formula & space group & method & result \\
\hline
RaAc2PtO5 & P4/mbm & r²SCAN shifted to the HSE06 gap & n_o(589 nm) 2.23; RI at 589 nm (along c) 2.26 \\
monoclinic Nb9O25As & C2, no. 5 & r²SCAN shifted to the HSE06 gap & refractive index along the b axis at 589 nm 2.22; refractive index at 589 nm at 56° to the c axis 2.25; principal refractive index at 589 nm (11° from a) 2.25 \\